* GaPd2Mn in No. 123, neutral Ga-site vacancy, 32-atom cell, chemical potentials of the pure elements: r²SCAN (remark: doubtful: it includes the strain energy of another functional's geometry) formation energy 1.26 eV
* Pt4Co, thin (10-11)-oriented layer, approximately 7 Å thick, {733} in cubic notation, with nickel replacing the outermost platinum: vdW-DF-cx density of states within about 0.2 eV of the Fermi level 1.506 states/eV per atom, spin polarisation near the Fermi level -30.53 %, largest spin moment on one atom 1.912 μB
* ScRbTe2 in No. 166, (11-20) slab, film 8.5 angstroms in thickness: GGA-PBEsol surface energy 0.37 J/m²
* AgI in No. 186, neutral I-site vacancy (site 1 of 2), 32-atom simulation cell: r²SCAN+D3(BJ) (remark: doubtful: the moment doesn't fit the electron count, so bands are partly filled on this k-mesh) net spin moment of the cell 0.778 μB, largest spin moment on one atom 0.084 μB
* InAsF6 in No. 148, (11-20) slab, film 11.4 angstroms in thickness: r²SCAN electron affinity 3.78 eV
* In3Au13 in No. 187: HSE06 (remark: doubtful) density of states within about 0.4 eV of the Fermi level 0.243 states/eV per atom
* VZnLa2O6 in No. 148: GGA-PBEsol density of states within about 0.2 eV of the Fermi level 0.484 states/eV per atom, spin polarisation near the Fermi level 100 %, largest spin moment on one atom 0.787 μB
* MoSc6As2 in No. 189: PET-OMAD-S (machine-learned potential) (remark: without LO-TO splitting) highest zone-center phonon 288 cm⁻¹